DFT results

Formula & Symmetry & Theory & Remark & Enthalpy of mixing ΔH_mix from the R-3m end members GeSb2Te4 and SnSb2Te4 [meV atom⁻¹] \\
\hline
SnGeSb4Te8 & No. 10 & PET-OMat-S (machine-learned potential) & doubtful: the cells may differ in a second way, such as a distortion that only some of them made, so their differences needn't come from the stated change & 6.626 \\